An O atom (bonded to 1 In and 2 Ga; 3.55 Å from the defect) at interstitial H (charge +1; as a hydroxyl; nearest metals Ga at 2.4 Å, Ga at 2.5 Å, Ga at 2.9 Å, Ga at 2.9 Å and In at 3.4 Å) in In-Ga-Zn oxide (amorphous, 2:3:1 metal atomic ratio) was studied in LAK on r2SCAN geometries (remark: such values missed their lab check; a learned potential made the glass), where its oxygen-17 quadrupolar coupling C_Q equals 4.05 MHz.
An O atom (bonded to 1 In and 3 Zn; 2.61 Å from the defect) at an O vacancy holding one H (charge -1; as H on metal; the missing O was bonded to 3 In; nearest metals In at 1.9 Å, In at 2.0 Å, In at 3.4 Å, In at 3.5 Å and Zn at 3.5 Å) in amorphous indium-zinc oxide (5:1 In:Zn) was studied in r2SCAN (remark: such values missed their lab check; a learned potential made the glass; it may ionize in a larger cell; metals trap two of the electrons, and in HSE06 such forms are almost never as stable as charge +1), where its oxygen-17 quadrupolar coupling C_Q equals -2.59 MHz and its asymmetry parameter η of the electric field gradient tensor equals 0.76.